First-principles data

Na4AgInH8 in Cmmm by DFT (PBE) -> crystal density 2.516 g cm⁻³, average nearest-neighbor distance 2.040 Å, lattice parameter a 6.446 Å, cell parameter along the b axis 6.454 Å, c-axis lattice parameter 10.24 Å, average nearest-neighbor distance at the 8-coordinate Na site 2.639 Å